Calculated properties

Formula  Symmetry  Case  Method  Remark  Result
unimolecular decomposition of CHBrI(g) to CBrI(g) and H(g)  -  -  ωB97M-V//ωB97X-D3(BJ)  not checked against measurements  bond dissociation energy at 0 K 3.83 eV
C$_{2}$H$_{2}$/NiSi(010) (Ni/Si-terminated, axis convention b < a < c)  -  -  RPBE//rev-vdW-DF2  the same calculation in rev-vdW-DF2 missed its lab check on binding energies  harmonic free energy of adsorption at 10 Pa (200 °C) -0.86 eV; harmonic free energy of adsorption at 10 Pa (300 °C) -0.60 eV; harmonic free energy of adsorption at 10 Pa (400 °C) -0.34 eV
InGaZnO$_{4}$ (amorphous, quench rate = 3 K/ps)  -  O atom (bonded to 2 In and 1 Ga; 3.66 Å from the defect) at an O vacancy holding two H (charge +2; as one H on metal and a hydroxyl; the missing O was bonded to 2 In and 1 Zn; nearest metals In at 2.1 Å, Zn at 2.1 Å, In at 2.2 Å, Ga at 2.9 Å and Zn at 3.4 Å)  DFT-r2SCAN  not checked against measurements; a learned potential made the glass; without the cell's charged background, about 0.2 eV higher per unit of positive charge; with the core hole its sign may differ  initial-state O 1s binding-energy shift (relative to its element's mean in the defect-free film) 0.03 eV; initial-state O 1s binding-energy shift (relative to the same atom without the defect) 0.21 eV
Co(acac)3 adsorbed on hydroxylated α-Al2O3(0001), with 15.3 bridging OH per nm²  -  coverage 0.73 per nm², intact  ωB97M-V//r2SCAN+rVV10  not checked against measurements  adsorption energy (negative if bound) -0.98 eV
WO3  P21/c  interstitial Cl  DD-RSH-CAM  a lower state may be missing; this method missed its lab check  transition level above valence band (+3/+1) 2.10 eV; transition level below conduction band (+3/+1) 1.79 eV; transition level above valence band (+1/-1) 3.04 eV; transition level below conduction band (+1/-1) 0.85 eV
a-In–Ga–Zn–O with cation ratio In:Ga:Zn = 2:1:2  -  O atom (bonded to 2 In and 2 Ga; 2.49 Å from the defect) at an O vacancy holding one H (charge +1; as H on metal; the missing O was bonded to 1 In and 2 Ga; nearest metals Ga at 2.1 Å, Ga at 2.4 Å, In at 2.7 Å, Zn at 3.2 Å and Zn at 3.2 Å)  DFT-r2SCAN  not checked against measurements; a learned potential made the glass; without the cell's charged background, about 0.2 eV higher per unit of positive charge; with the core hole its sign may differ  initial-state O 1s binding-energy shift (relative to its element's mean in the defect-free film) 0.06 eV; initial-state O 1s binding-energy shift (relative to the same atom without the defect) -0.26 eV
methylated a-SiO$_{2}$ (SiOCH model) with 2.8 Si-CH$_{3}$ and 1.4 OH per nm²  -  reaction O-H* + SiH4 → O-SiH3* + H2, 1.45 nm² surface unit cell  ωB97M-V//r2SCAN+rVV10  r2SCAN+rVV10 missed its lab check on barriers; one patch of a glass that a learned potential made; the slab may have a lower form  activation barrier (from the adsorbed state) 1.78 eV; transition-state energy (relative to the separated reactants) 1.46 eV
Ir (iridium)  Fm-3m, cubic  vacancy-mediated migration of Si, substitutional on the Ir site, paired with V_Ir  DFT-r2SCAN  -  Bader charge of Si (at the transition state) 1.57 e; magnetic moment of Si (at the transition state) 0.0 μB; relaxation volume (at the transition state) -3.8 Å³; shortest Si-Ir distance (at the transition state) 2.28 Å